Calculated properties

The reaction Al* + 3 F* + 3 H(Me2amd)(g) → Al vacancy + Al(Me2amd)3(g) + 3 HF(g) (Me2amd = N,N'-dimethylacetamidinate) at a top Al atom (originally bonded to 2 O and 2 F) on amorphous-phase Al₂O₃, θ(F) = 7.2 nm⁻² (1.11 nm² cell) was studied in r2SCAN+rVV10 (remark: this method missed its lab check on which materials etch; one patch of a glass that a learned potential made; the surface is metastable, as it has a lower form), where its overall ΔE per removed atom equals 4.26 eV.
Within rev-vdW-DF2//r2SCAN+rVV10, the reaction Hf* + 4 F* + 2 H2(g) → Hf vacancy + HfH2F2(g) + 2 HF(g) at a top Hf atom (originally bonded to 5 F and 1 O) on amorphous HfO2 with 6.7 F per nm² (1.19 nm² cell) (remark: r2SCAN+rVV10 missed its lab check on which materials etch; one patch of a glass that a learned potential made; the surface is metastable, as it has a lower form) is found to have an overall ΔE per removed atom of 7.78 eV.